Task: estimate the HSE result for the (010) CuSnSbSe<sub>3</sub> surface [P2<sub>1</sub>/m] (6.0 Å film).
Answer: E<sub>vac</sub> − E<sub>CBM</sub> 4.04 eV

Task: estimate the sX-LDA result for LaCuO<sub>3</sub> [Pbcm].
Answer: calculated E<sub>gap</sub> 2.49 eV

Q: What does r2SCAN+D3(BJ)-ATM give for In<sub>3</sub>Si<sub>3</sub>PTe<sub>8</sub> [C2/m] (far pair) (remark: doubtful: it includes the strain energy of another functional's geometry)?
A: The energy change ΔE on forming the pair from isolated defects is -0.111 eV.

Q: What does r²SCAN give for the (311) iridium surface (6.9 Å film)?
A: The DOS within ~0.2 eV of E<sub>F</sub> is 1.213 states/eV per atom.

Q: What does HSE give for V<sub>2</sub>MoFe [Fm-3m]?
A: The DOS within ~0.4 eV of E<sub>F</sub> is 0.264 states/eV per atom.

Q: What does LDA give for Cr<sub>Pt</sub> in pyrite platinum pernitride (1 in 8) (remark: doubtful: it includes the strain energy of another functional's geometry)?
A: The substitution energy is 0.01 eV.

Q: What does r²SCAN give for Pb<sub>In</sub> in HfTi<sub>2</sub>In [P4/mmm] (1 in 8)?
A: The DOS within ~0.4 eV of E<sub>F</sub> is 1.133 states/eV per atom.

Q: What does HSE give for neutral V<sub>Hf</sub> in ScHf<sub>3</sub>N<sub>4</sub> [Pm-3m] (32-atom cell)?
A: The DOS within ~0.4 eV of E<sub>F</sub> is 0.191 states/eV per atom.

Task: estimate the rev-vdW-DF2 result for a sheet of Hf2Zr2S7Se [Cm] (1 layer).
Answer: calculated lowest direct bandgap 0.920 eV

Task: estimate the r²SCAN result for Pb<sub>Y</sub> in delafossite YCuO<sub>2</sub> [R-3m] (1 in 7).
Answer: a-axis length 3.554 Å, lattice parameter c 17.16 Å, average distance from the impurity site to the 6 nearest atoms 2.449 Å and volume change per atom 1.975 %

Q: What does GGA-PBEsol give for neutral V<sub>Sn</sub> (site 2 of 2) in HfSnO<sub>4</sub> [Pmmm] (24-atom cell)?
A: The calculated largest spacing between adjacent energy levels near the Fermi level is 2.261 eV and the calculated occupied-unoccupied gap is 0.000 eV.

Task: estimate the PBEsol+DMFT result for VSnS<sub>4</sub> [P2<sub>1</sub>/c].
Answer: maximum long-time d-shell magnetic moment in the paramagnetic phase 1.390 Bohr magnetons and maximum equal-time d-shell moment 2.183 Bohr magnetons